First-principles data

* alpha-quartz silica in P3$_2$21, C–Cu defect pair ($\mathrm{C_{Si}}$–$\mathrm{Cu_{i}}$), charge 0, spin 1/2, about C2 symmetry, nucleus: O with 1 Si at 1.58 Å and 1 Cu at 1.78 Å, 1.78 Å from the atom with the most spin, mean of 2 alike: r2SCAN on HSE06 geometries ¹⁷O quadrupole coupling constant -3.56 MHz, spin-up minus spin-down electron count in the atom's Voronoi cell 0.085 electrons